DFT results

crystal  symmetry  functional  remark  mixing energy relative to LiCu3 and LiNi3 in the Pm-3m structure [meV per atom]
Li2Cu3Ni3  Fmmm  GGA-PBEsol  doubtful: the cell and its end members may not have kept one structure  6.480